DFT results

[a calculation of effective masses (r2SCAN on HSE06+D3's structure, without spin-orbit coupling)] Ga2 Te5 (#12): VB1–VB2 splitting at the VBM = 0.45 eV
[r²SCAN] Ge1 Hf3 N1 (#63): mass density = 12.82 g/cc, energy relative to competing phases = -19 meV atom⁻¹, atomization energy per atom = 6.77 eV per atom, electronic DOS g(EF) = 0.40 per eV per atom
[linear response in r2SCAN] P3 S1 Sc4 (#139): λep (r2SCAN, with any SOC correction) = 0.18
[r2SCAN+rVV10] Ag1 Ba2 Bi4 Li3 (#115): formation energy per atom = -0.8 eV per atom
[r2SCAN+rVV10] Cu1 In1 Mg1 Te3 (#8): net magnetic moment μ = 0.0 μB per atom
[r²SCAN] Ga1 Ge3 Ni4 (#26): mass density = 8.20 g/cc, energy relative to competing phases = 20 meV atom⁻¹, atomization energy per atom = 4.41 eV per atom, electronic DOS g(EF) = 0.40 per eV per atom
[r2SCAN+rVV10] (201)-oriented Ga6 Sn1 Te10 surface (#5) (remark: may be polar): γ_surf = 0.4 J/m^2
[r²SCAN] As3 Mg2 P1 Si2 (#5): aa component of the lattice thermal conductivity tensor at room temperature (BTE with r2SCAN force constants) = 18.01 W/(m·K), r2SCAN lattice thermal conductivity κL in the b direction at room temperature from the phonon Boltzmann equation = 17.02 W/(m·K), lattice thermal conductivity along the c axis at room temperature (BTE, r2SCAN) = 17.66 W/(m·K), r2SCAN BTE mean free path Λ50 at 50% thermal conductivity accumulation at room temperature = 221.2 nm, κL (avg., isotopically pure, 300 K, r2SCAN-BTE) = 17.84 W/(m·K), Γ_4ph/Γ_total of heat-carrying phonons at room temperature (r2SCAN, BTE) = 7.5 %